[r²SCAN+rVV10//rev-vdW-DF2] N adatom on Mo(110) (remark: the same calculation in rev-vdW-DF2 missed its lab check): energy of formation from NH3(g) and H2(g) = -0.95 eV
[r²SCAN on r²SCAN+rVV10 geometries] Al2O3 (amorphous), reaction Al-O + HCl → Al-Cl + H-O of one molecule with one Al-O bond, single reaction site picked for a low TS: breaking bond 1.88 Å, first shell of attacked Al 5 O, first shell of leaving O 3 Al, angles to the bond at leaving atom 94° and 131° (remark: the same calculation in r2SCAN+rVV10 missed its lab check on reaction energies; a learned potential made the glass; other bonds change too; the search is unsure in glasses with a metal; the molecule falls apart with no barrier; the attacked bond doesn't fully break): product-state energy with the free molecule plus empty glass as the zero of energy (negative = more stable) = -0.07 eV
[harmonic transition-state theory on rev-vdW-DF2] Al(CH3CH(CH2)CH3)(acac)* → Al(acac)* + CH3CH(CH2)CH3* on the Al/Sc-terminated Al3Sc(111) surface, acac: acetylacetonate (remark: this method missed its lab check on barriers): base-10 logarithm of the forward reaction rate constant in s⁻¹ at 200 °C = 1.6, base-10 logarithm of the forward reaction rate constant in s⁻¹ at 300 °C = 3.7, base-10 logarithm of the forward reaction rate constant in s⁻¹ at 400 °C = 5.2, log10 of the backward rate constant in site⁻¹ s⁻¹ at 300 °C and unit coverages = 7.1
[PBEsol + Boltzmann transport with a constant mean free path] MoAs2 [No. 12], r2SCAN-optimized geometry with lattice parameters b < c < a (remark: not checked against measurements): three-axis-averaged transverse orbital Δρ/ρ(0) at Bℓ = 100 T nm (ℓ the mean free path) = 1.3 %, three-axis-averaged transverse orbital Δρ/ρ(0) at Bℓ = 1000 T nm (ℓ the mean free path) = 47 %, longitudinal orbital MR ratio [ρ(B) − ρ(0)]/ρ(0) at Bℓ = 100 T nm, three-axis mean = 0.64 %, longitudinal orbital MR ratio [ρ(B) − ρ(0)]/ρ(0) at Bℓ = 1000 T nm, three-axis mean = 21 %
[r2SCAN meta-GGA] polar orthorhombic ZrO2 containing Sn on 6.25% of cation sites and uncompensated V_O on 3.12% of O sites, no applied stress, random alloy modelled by one Zr30Sn2O62 SQS, single-domain, axis convention: 1 the longest axis, 3 parallel to P on the fluorite-referenced branch (remark: not checked against measurements): e33 = -1.15 C/m², e31 = -2.00 C/m², e32 = -2.02 C/m², e15 = -0.40 C/m², e24 = 0.69 C/m²
[HSE06 on r²SCAN geometries] a-In–Ga–Zn–O with cation ratio In:Ga:Zn = 1:3:6, O atom (neighbours Zn at 1.96 Å (which has 3 O), Zn at 1.99 Å (4 O), Zn at 2.03 Å (4 O), Zn at 2.28 Å (5 O); 6.05 Å from the defect) at an O vacancy holding one H (charge 0; as H on metal; the missing O was bonded to 1 In and 2 Zn; nearest metals Zn at 1.8 Å, In at 2.2 Å, Zn at 2.5 Å, Zn at 2.8 Å and Zn at 3.0 Å) (remark: not checked against measurements; a learned potential made the glass; it may ionize in a larger cell; this form is never the stable one in HSE06): isotropic hyperfine interaction constant of the ¹⁷O nucleus = -46.6 MHz, principal value of A(¹⁷O) with the smallest magnitude = -40.0 MHz, ¹⁷O HFC tensor principal value of intermediate magnitude = -40.5 MHz, principal ¹⁷O HFCC (largest in magnitude) = -59.2 MHz
[HSE06 hybrid DFT] 4H-SiC, pair made of a fluorine interstitial defect and a fluorine interstitial defect, ground-state configuration in each charge state (remark: not checked against measurements): P_min (q = 0), lowest principal value of the elastic dipole tensor P_ij (P > 0 for expansion) = 13.9 eV, middle principal value of the elastic dipole tensor P_ij at q = 0 (positive = expands the crystal) = 18.0 eV, largest eigenvalue of the defect force-dipole tensor at charge 0 (positive when the defect expands the lattice) = 41.3 eV
[optB88-vdW//rev-vdW-DF2] reaction Ni(CO)4(g) + 2 SiH3CH3(g) → NiSi2(s) + 4 CO(g) + 2 H2(g) + 2 CH4(g) (remark: this method missed its lab check, putting depositions too far uphill): reaction energy without zero-point or thermal corrections = 1.16 eV, reaction free energy ΔG(T = 200 °C, p_i = 1 bar for each gas) = -1.85 eV, reaction free energy ΔG(T = 300 °C, p_i = 1 bar for each gas) = -2.43 eV, reaction free energy ΔG(T = 400 °C, p_i = 1 bar for each gas) = -3.02 eV
[ωB97M-V//ωB97X-D3(BJ)] gas-phase oxygen transfer Ir(acac)(CO)2 + N2O → IrO(acac)(CO)2 + N2, acac: acetylacetonate: Eckart tunneling correction factor for the highest transition state at 100 °C = 1.4, Eckart tunneling correction factor for the highest transition state at 200 °C = 1.2, Eckart tunneling correction factor for the highest transition state at 300 °C = 1.2, Eckart tunneling correction factor for the highest transition state at 400 °C = 1.1
[r²SCAN+rVV10//rev-vdW-DF2] surface reaction CH3(ads) + O(ads) → CH2(ads) + OH(ads) on Ir(211) (remark: the same calculation in rev-vdW-DF2 missed its lab check): barrier height from the separately adsorbed reactants = 1.57 eV
[ωB97X-D3(BJ)] the reactant complex of the gas-phase reaction Hf(N(CH3)2)3Cp + Si(NH2)4 → Hf(NHSi(NH2)3)(N(CH3)2)2Cp + HN(CH3)2, singlet; second reactant: a molecular model of an amino group; surface modeled: silicon nitride: r(Hf–N) of the scissile bond = 2.40 angstrom, hafnium-nitrogen bond order from Mayer analysis for the bond that the reaction breaks = 0.43, r(H–N) of the scissile bond = 1.01 angstrom, hydrogen-nitrogen bond order from Mayer analysis for the bond that the reaction breaks = 0.91, separation of the hafnium and nitrogen atoms between which the reaction forms a bond = 2.40 angstrom, MBO(Hf–N) for the bond formed during the reaction = 0.44
[rev-vdW-DF2] Sn-doped stepped Rh(211) (one dopant atom on the Rh site 0.7 Å below the surface): height of Sn relative to the top atomic plane of the clean surface = -0.32 angstrom, shift of Sn from its lattice site = 0.42 angstrom, closest tin–rhodium contact distance = 2.71 angstrom, Bader charge on Sn = 0.66 e, Δr_max (host atoms) = 0.05 angstrom
[ωB97M-V//ωB97X-D3(BJ)] gas-phase dissociation MgH(tBu) → Mg(tBu) + H (remark: not checked against measurements): BDE at 0 K = 2.92 eV
[r2SCAN meta-GGA] S grain boundary diffusion along the Σ9 (221)[1-10] symmetric tilt boundary in fcc Ag (remark: this method missed its lab check): relative stability of substitutional S (energy above the lowest-energy S state there) = 0.00 eV, ΔE(S_Ag–V_Ag) vs. the lowest-energy S configuration there = 0.29 eV, energy of the S interstitial/interstitialcy relative to the lowest-energy S configuration there = 0.18 eV
[PBE0-D3(BJ)//ωB97X-D3(BJ)] silyl-transfer reaction MoO2F2 + SiHCl3 → MoO2(SiCl3)F + HF in the gas phase (remark: not checked against measurements; a species has a lower, rearranged form): enthalpy change from reactants to products at 298 K = 106.5 kJ/mol
[BEEF-vdW on rev-vdW-DF2 geometries] clean Au(111), ordered monolayer of the alkyne C10H18 (R-C≡CH → RCC* + ½ H2, R = octyl), 4.58 molecules per square nanometre, with 1 in the computational cell (remark: not checked against measurements; without the herringbone reconstruction): grafting energy per molecule from the vapour onto the ungrafted surface (favourable when negative) = 0.20 eV, Φ_bare = 5.34 eV
[ωB97M-V//ωB97X-D3(BJ)] gas-phase fragmentation of ZrCl⁺ to Cl⁺ and neutral Zr (remark: not checked against measurements; an atom's spin-orbit lowering may be too small): ΔE of dissociation at 0 K = 11.10 eV
[B2GP-PLYP-D3(BJ)//ωB97X-D3(BJ)] gas-phase dissociative ionization e⁻ + TiCp(OH) → Ti(OH)⁺ + Cp + 2 e⁻ (remark: not checked against measurements): thermochemical onset at 0 K = 11.10 eV
[r²SCAN+rVV10] Hf single atom on pristine InSe monolayer, free-standing (remark: not checked against measurements; the atom pulls one of the sheet's from its place): cross-layer diffusion barrier starting at the landing site = 1.27 eV
[transition-state theory on optB88-vdW//r²SCAN+rVV10] bare W(110), reaction Hf(MeCp)2Me(OMe) → C14H19HfO* + H* (by C-H scission; Hf(MeCp)2Me(OMe) = methoxo(methyl)bis(methylcyclopentadienyl)hafnium) at a full inhibitor layer of acetic acid (bound by AcOH → C2H3O2* + ½ H2; 7.4 per nm²), 1.48 nm² cell, gas at 10 Pa (remark: not checked against measurements; from a constrained structure, not a true saddle; the inhibitors move aside, over an unknown barrier; with estimated vibrations): log10 of the reaction probability at 250 °C = -47.3
[HSE06-D3(BJ)//r²SCAN+rVV10] H-capped In0.5Ga0.5P(001)-2×2, reaction GaCH3(g) + H* → GaH(CH3)* (insertion in a surface bond) at a surface P atom, one H per dimer, 1.28 nm² cell (remark: not checked against measurements; one random arrangement of the alloy): activation barrier from the adsorbed state = 0.63 eV, TS energy vs. separated reactants = -0.28 eV, reverse activation energy = 1.39 eV
[scalar-relativistic CCSD(T)] isolated neutral Ar–Tl atom pair, lowest-energy state found, zero impact parameter, as a function of c.m. collision energy (remark: not checked against measurements): r_min at 300 eV = 0.873 angstrom, r_min at 1000 eV = 0.630 angstrom
[r²SCAN+rVV10//rev-vdW-DF2] surface reaction cyclo[CH(SiH)CHCHCHCH]* → (C5H5)* + SiH* over the Si-terminated (10-12) plane of TaSi2 (remark: the same calculation in rev-vdW-DF2 missed its lab check): reaction barrier measured from the adsorbed reactant = 0.70 eV
[DFT (PBEsol)] polar orthorhombic (Pca21) ZrO2 with Ca on 3.12% of the cation sites and compensating vacancies on 1.56% of the O sites, (111) film at +1% biaxial strain, one quasi-random Zr31CaO63 cell (remark: not checked against measurements): ε_r^S (static, mean) = 27.5, static dielectric constant normal to the film at fixed strain = 27.4, orientationally averaged ε_∞ = 5.43, clamped static relative permittivity along a (long axis) = 23.2, static relative permittivity ε_r along the b axis at constant strain = 29.6, static dielectric constant parallel to the polarization axis c at constant strain = 29.8